compound, space group, functional, result
CaMgAg4Zn2, R-3m, r2SCAN, "abs. cross section per particle volume (small sphere in water, 400–700 nm) 27 μm²/μm³; abs. cross section per particle volume (small sphere in water, 700–1350 nm) 1.8 μm²/μm³"
monoclinic Rh2IrSe6, C2/m, r2SCAN, ε2 at 0.5 eV excluding the intraband (Drude) term 12; ε2 at 0.75 eV excluding the intraband (Drude) term 22; ε2 at 1 eV excluding the intraband (Drude) term 14; ε2 at 1.25 eV excluding the intraband (Drude) term 16; ε2 at 1.5 eV excluding the intraband (Drude) term 15; ε2 at 2 eV excluding the intraband (Drude) term 20